Compound	System	Theory	Defect bond length d_P-N (shortest) [angstrom]	Mean C–N distance (defect C to 3 N neighbours) [angstrom]
beta-silicon nitride	(P_Si + C_Si) complex, charge 0, C1 symmetry	RPBE at r²SCAN's lattice	1.551	1.451